Simulation summary

Al<sub>4</sub>GeO<sub>8</sub> in C2/m, V<sub>Al</sub>[0] center (4-fold site), 26-atom cell by PBEsol+D3(BJ) -> net spin moment of the cell 3 μB, largest spin moment on one atom 0.561 μB
ordered Hf<sub>0.25</sub>Ti<sub>0.25</sub>Zr<sub>0.5</sub>SiO<sub>4</sub> in C2, V<sub>Si</sub>[0] center (site 1 of 3), 24-atom cell by r2SCAN+D3(BJ)-ATM -> net spin moment of the cell 4 μB, largest spin moment on one atom 0.741 μB
zinc-blende silicon carbide, Sb<sub>Si</sub> center, 1 in 16 by DFT-PBE (remark: doubtful) -> net spin moment of the cell 0.354 μB, largest spin moment on one atom 0.009 μB
GeSiC2 in P-6m2, neutral C vacancy (next to 3 Si), 36-atom cell by r2SCAN+rVV10 -> net spin moment of the cell 2 μB, largest spin moment on one atom 0.115 μB